{"formula": "wurtzite-stannite Cu₂MgSiSe₄", "xc": "r2SCAN meta-GGA", "formation energy per atom [eV atom⁻¹]": -0.64}
{"formula": "Ag2BeSnTe4", "sg": "I-4", "xc": "r2SCAN+rVV10", "D_calc [g/cm3]": 5.95, "formation energy with respect to competing phases [meV/atom]": 23, "atomisation energy per atom [eV atom⁻¹]": 3.18}
{"formula": "tetragonal La₂CdSi₂", "sg": "#127", "xc": "r2SCAN+rVV10", "B0 [GPa]": 69}
{"formula": "rhombohedral CeCr(BO₃)₂", "sg": "#148", "xc": "r2SCAN+U", "shear modulus of elasticity [GPa]": 59, "elastic modulus (E) [GPa]": 158}
{"formula": "rhombohedral Zn₃ScGaO₆", "sg": "#160", "xc": "r2SCAN meta-GGA", "formation energy per atom [eV atom⁻¹]": -2.24}
{"formula": "SnWO4", "sg": "Pnna", "xc": "r2SCAN, of the electrons alone, at long wavelengths", "birefringence Δn": 0.248, "refractive index": 2.529}
{"formula": "L12 Pt3Pb", "sg": "Pm-3m", "xc": "r2SCAN meta-GGA", "net magnetic moment μ [μ_B/atom]": 0.00}
{"formula": "rutile TaO2", "sg": "P42/mnm", "xc": "r2SCAN meta-GGA", "current spin polarization (I_maj − I_min)/(I_maj + I_min) [%]": 0.00, "ħω_p (minimum over directions) [eV]": 2.98, "max. eigenvalue of the ωp tensor [eV]": 7.62, "ρλ product [10⁻¹⁶ Ω m²]": 12.2, "best-axis ρλ product [10⁻¹⁶ Ω m²]": 6.3, "resistivity × electron MFP, worst axis [10⁻¹⁶ Ω m²]": 22.7}
{"formula": "Sc2GaTe", "sg": "Cmcm", "xc": "Boltzmann equation in the hybrid HSE06", "remark": "without scattering by electrons; metallic, and in good metals electrons carry most of the heat; the lattice part leaves out scattering by electrons, so may be too high", "highest-to-lowest directional ratio of lattice thermal conductivity κl at room temperature obtained by solving the BTE with HSE06": 3.31, "κL along the lowest-κ direction at room temperature (HSE06, BTE) [W/mK]": 2.97, "average lattice thermal conductivity at room temperature from the Boltzmann transport equation (HSE06) [W/mK]": 7.30}
{"formula": "monoclinic Sn₂OF₅", "sg": "#12", "xc": "r2SCAN meta-GGA", "theoretical EP at the smallest direct gap [eV]": 2.22}
{"formula": "perovskite CaMnO₃", "sg": "#62", "case": "gap: own, wavelength: 589, thickness: 30", "xc": "r2SCAN meta-GGA", "theoretical blueshift of the optical absorption onset from the electronic band gap [eV]": 0.12, "theoretical EP at the smallest direct gap [eV]": 0.04, "refractive index at 589 nm": 3.40, "birefringence at a wavelength of 589 nm": 0.128}
{"formula": "orthorhombic CIF₃", "sg": "#64", "xc": "HSE06+D3", "volume per atom [Å³ per atom]": 21.0}
{"formula": "orthorhombic La₃BiTe₂", "sg": "#65", "xc": "r2SCAN meta-GGA", "width of the energy window where the principal components of Re ε differ in sign [eV]": 0.00, "C* value in CIELAB colour space": 3, "CIELAB L*": 58, "redness (a*)": 1, "b* (yellowness/blueness)": -2, "lowest principal plasma energy [eV]": 3.54}
{"formula": "monoclinic Gd₄TiO₄Se₄", "sg": "#12", "xc": "r2SCAN meta-GGA", "D_calc [g/cm3]": 6.85, "formation energy with respect to competing phases [meV/atom]": -17, "atomisation energy per atom [eV atom⁻¹]": 6.14}
{"formula": "orthorhombic Hf₃GeN", "sg": "#63", "xc": "r2SCAN+rVV10", "volume per atom [Å³ per atom]": 16.0}
{"formula": "Sc3GaC", "sg": "Pm-3m", "xc": "fully quasi-harmonic phonons in HSE06 (with r2SCAN's k-mesh correction)", "directionally averaged coefficient of linear thermal expansion at room temperature from HSE06 within the full quasiharmonic approximation [ppm/°C]": 7.9}
{"formula": "monoclinic Cu₂ZnGeSeS₃", "sg": "#8", "xc": "r2SCAN meta-GGA", "lattice contribution to the thermal conductivity along a at room temperature (Boltzmann transport, r2SCAN functional) [W/mK]": 7.94, "b-axis lattice thermal conductivity at room temperature from the Boltzmann transport equation with r2SCAN [W/mK]": 6.92, "lattice thermal conductivity κL in the c direction at room temperature from the phonon BTE with the r2SCAN functional [W/mK]": 7.08, "Λ50 at room temperature (phonon BTE, r2SCAN) [nm]": 206.0, "average lattice thermal conductivity κL at room temperature without isotope scattering (Boltzmann transport equation, r2SCAN) [W/mK]": 7.28, "Γ_4ph/Γ_total of heat-carrying phonons at room temperature (r2SCAN, BTE) [%]": 12.4}
{"formula": "monoclinic Ba₈Gd₄Cu₁₂O₂₇", "sg": "#12", "xc": "r2SCAN+U", "volume per atom [Å³ per atom]": 13.9}
{"formula": "triclinic Ag₄Hg₃Sn₂Se₉", "sg": "#1", "xc": "r2SCAN+rVV10", "formation energy per atom [eV atom⁻¹]": -0.25}
{"formula": "In2Te", "sg": "R-3m", "xc": "r2SCAN+rVV10", "theoretical bandgap energy [eV]": 0.00}
{"formula": "tetragonal Li₂In₅", "sg": "#127", "xc": "r2SCAN meta-GGA", "D_calc [g/cm3]": 6.11, "formation energy with respect to competing phases [meV/atom]": 24, "atomisation energy per atom [eV atom⁻¹]": 2.37, "electronic density of states at the Fermi level N(EF) [per eV per atom]": 0.36}
{"formula": "tetragonal BiCo₂O₆", "sg": "#136", "xc": "HSE06 hybrid DFT", "remark": "the magnetic order is undecided", "maximum local magnetic moment [μ_B]": 1.57, "magnetization [T]": 0.37, "energy change from FM to the most stable non-FM ordering [meV per magnetic atom]": 16}
{"formula": "Ta2MnAl3", "sg": "R-3m", "xc": "r2SCAN meta-GGA", "shear modulus of elasticity [GPa]": 125, "elastic modulus (E) [GPa]": 299}
{"formula": "tetragonal Ta₃Cu₂", "sg": "#139", "xc": "r2SCAN meta-GGA", "theoretical bandgap energy [eV]": 0.00}